First-principles data

[SevenNet-l3i5 (machine-learned potential)] LuBiO2 in R-3m, no. 166: formation energy per atom = -2.46 eV/atom
[SCAN] BaAu2HfS4 in I222, no. 23 (remark: doubtful: it includes the strain energy of another functional's geometry): formation energy per atom = -1.31 eV/atom
[PBEsol] LaCoNiAs2 in P4/nmm, no. 129: formation energy per atom = -0.89 eV/atom
[r2SCAN+D3(BJ)] AlPSnS in P3m1, no. 156: formation energy per atom = -0.48 eV/atom
[r²SCAN] Hf3ZnO in Cmcm, no. 63: formation energy per atom = -1.23 eV/atom
[PBEsol] AlWMo2Co12 in P-6m2: formation energy per atom = -0.12 eV/atom
[r2SCAN+rVV10] W5RuNi2 in P-4m2: formation energy per atom = 0.11 eV/atom
[r²SCAN] TiMo2TaTe8 in P-6m2 (remark: doubtful: it includes the strain energy of another functional's geometry): formation energy per atom = -0.42 eV/atom
[r²SCAN] NiPd3Au2Sn8 in Pm, no. 6: formation energy per atom = -0.30 eV/atom
[MACE-MPA-0 (machine-learned potential)] MnCo4Ni4 in I4/mmm, no. 139: formation energy per atom = -0.01 eV/atom
[HSE06] MnFe2Co4Ni2 in P3m1, no. 156 (remark: doubtful: it includes the strain energy of another functional's geometry): formation energy per atom = 0.10 eV/atom
[MS-PBEl] V5Al4 in I4/mmm, no. 139 (remark: doubtful: it includes the strain energy of another functional's geometry): formation energy per atom = -0.19 eV/atom
[OFR2] Y4Pd3Pt in P4/mmm (remark: doubtful: it includes the strain energy of another functional's geometry): formation energy per atom = -0.95 eV/atom
[PET-MAD-S 1.6+D3(BJ) (machine-learned potential)] Bi2Se2ICl in P3m1: formation energy per atom = -0.71 eV/atom
[AM05] BaGa2Te4 in Cccm, no. 66: formation energy per atom = -0.81 eV/atom
[BLYP] Hf8Ru3Ni in P4/mmm, no. 123 (remark: doubtful: it includes the strain energy of another functional's geometry): formation energy per atom = -0.44 eV/atom
[r²SCAN] Pb4SnS5 in R-3m, no. 166: formation energy per atom = -0.62 eV/atom
[GAM] Ir3Ni3Cu in Cm (remark: doubtful: it includes the strain energy of another functional's geometry): formation energy per atom = 0.12 eV/atom
[r2SCAN+rVV10] SrPb2Br6 in R-3m, no. 166: formation energy per atom = -1.67 eV/atom
[WC] Sb3Se3O in P6_3/m, no. 176 (remark: doubtful: it includes the strain energy of another functional's geometry): formation energy per atom = -0.38 eV/atom
[SevenNet-0 (machine-learned potential)] Hf5BSn3 in P63/mcm: formation energy per atom = -0.57 eV/atom
[SCAN] SrCu2SiTe4 in I222, no. 23 (remark: doubtful: it includes the strain energy of another functional's geometry): formation energy per atom = -0.46 eV/atom
[BLYP] TiTaFeRh in F-43m, no. 216 (remark: doubtful: it includes the strain energy of another functional's geometry): formation energy per atom = -0.35 eV/atom
[PBEsol+D3(BJ)] HI (hydrogen iodide) in Pnma, no. 62: formation energy per atom = -0.30 eV/atom